{"compound": "an adlayer of OH on Ni/Si-terminated NiSi(010) (axes b < a < c)", "system": "1.16 nm² cell", "method": "optB88-vdW//rev-vdW-DF2", "remark": "not checked against measurements; the surface itself rearranges", "mean reaction energy per adsorbate for forming the adlayer from H2O(g) and H2(g), at 8.7 nm⁻² [eV]": -1.24, "mean reaction energy per adsorbate for forming the adlayer from H2O(g) and H2(g), at 10.4 nm⁻² [eV]": -1.11, "mean reaction energy per adsorbate for forming the adlayer from H2O(g) and H2(g), at 12.1 nm⁻² [eV]": -1.01}
{"compound": "InGaZnO4 (amorphous)", "system": "O atom (bonded to 1 In, 1 Ga and 3 Zn; 2.63 Å from the defect) at interstitial H (charge -1; as H on metal; nearest metals Zn at 1.7 Å, Zn at 1.8 Å, In at 2.2 Å, Zn at 2.5 Å and In at 3.2 Å)", "method": "LAK on r²SCAN geometries", "remark": "such values missed their lab check; a learned potential made the glass; usually not the lowest form at this charge", "C_Q(¹⁷O) [MHz]": -2.38}
{"compound": "the aqueous cleavage of the Si-N bond of Si(NH2)2F-NHSiH3 (a cluster model of silicon nitride) by OH⁻", "system": "2 further explicit waters, etchant at 1 mol/L, an alternative to the lowest path found, associative path", "method": "PBE0-D3(BJ)/SMD//B3LYP-D4", "remark": "this method missed its lab check; ωB97M-V's Si-N barriers are far below those from measured etch rates", "effective activation Gibbs energy at 25 °C (maximum rise above the lowest preceding minimum, reactants included) [kJ mol⁻¹]": 53.8}
{"compound": "the reaction CHNH2* → CHNH* + H* on Al/Sc-terminated Al3Sc(111)", "method": "rev-vdW-DF2", "stretched N-H bond length in the TS geometry (bond breaking) [Å]": 1.45, "ν_imag of the transition state (magnitude, slab frozen) [1/cm]": 1312, "net Bader charge of the adsorbate at the transition state [e]": -1.69, "E_ZPE(TS) − E_ZPE(IS) [eV]": -0.22}
{"compound": "V_Mo point defect in a suspended MoSi2N4 monolayer", "method": "DFT-HSE06", "remark": "not checked against measurements", "formation enthalpy of the neutral defect with respect to bcc Mo [eV]": 9.01}
{"compound": "MgO", "system": "interstitial H (H_i), charge +1, C3v symmetry, local vibrational mode: the 2nd highest of 2, a bend or wag of H across its bond to O, 2-fold degenerate", "method": "RPBE at r²SCAN's lattice", "harmonic frequency [1/cm]": 1133}
{"compound": "gaseous [Cu(iPr-amd)]2", "system": "name: (N,N'-diisopropylacetamidinato)copper dimer", "method": "ωB97X-D3(BJ)", "zero-point energy EZP [eV]": 13.463}
{"compound": "the gas-phase oxidative addition Pt(CH3)2 + H2O → PtH(CH3)2(OH)", "method": "transition-state theory with Eckart tunneling on ωB97M-V//ωB97X-D3(BJ)", "remark": "this method missed its lab check on rates; may be far slower at low pressure", "log10 k at 100 °C (high-pressure limit, k in cm³ molecule⁻¹ s⁻¹)": -23.9, "log10 k at 200 °C (high-pressure limit, k in cm³ molecule⁻¹ s⁻¹)": -21.6, "log10 k at 300 °C (high-pressure limit, k in cm³ molecule⁻¹ s⁻¹)": -20.1, "log10 k at 400 °C (high-pressure limit, k in cm³ molecule⁻¹ s⁻¹)": -18.9}
{"compound": "an isolated pair of neutral Ba and Hf atoms", "system": "lowest electronic state found, relative to the separate atoms", "method": "scalar-relativistic PBE0", "remark": "not checked against measurements", "interaction energy at a separation of 0.9 Å [eV]": 480.6, "interaction energy at a separation of 1 Å [eV]": 308.2}
{"compound": "the gas-phase dissociative electron attachment e⁻ + FeF(CO)2 → Fe(CO)2 + F⁻", "method": "B2GP-PLYP-D3(BJ)//ωB97X-D3(BJ)", "remark": "not checked against measurements; the double hybrid and the other functionals disagree; a ground state's spin is unsure; spin-contaminated", "0 K thermochemical threshold energy [eV]": 0.83}
{"compound": "SiO2(101) (α-cristobalite, single SiOH: 4.9 nm⁻²)", "system": "Cl atom (in ClF2; bonded to 2 F, and to O of the surface) of reacted ClF3 (split into ClF2HO (with OH from the slab, with no bond to the surface) and F (on Si)), coverage = 0.61/nm2", "method": "PBEsol ΔSCF on r²SCAN+rVV10 geometries", "remark": "not checked against measurements; other products may be lower; less sure, as electrons probably drifted into a level that the hole pulls down", "Cl 2p3/2 chemical shift referenced to the chlorine atom bonded to 3 F in the free ClF3 molecule [eV]": -2.36}
{"compound": "clean W(110) surface", "system": "reaction [C2H3O2]* + HfCp2Me2 → Me* + [C2H3O2]Hf(C5H5)2Me* (HfCp2Me2 = bis(cyclopentadienyl)dimethylhafnium) at a full inhibitor layer of acetic acid (bound by AcOH → C2H3O2* + ½ H2; 7.4 per nm²), less one molecule per cell,, 10 Pa gas pressure, 1.48 nm² cell", "method": "transition-state theory on optB88-vdW//r²SCAN+rVV10", "remark": "not checked against measurements; from a constrained structure, not a true saddle; the final products' energy is unknown; with estimated vibrations", "log10(net TOF / s⁻¹) at 150 °C, without competing reactions": -42.9, "log10(net TOF / s⁻¹) at 250 °C, without competing reactions": -35.5, "log10(net TOF / s⁻¹) at 350 °C, without competing reactions": -30.4}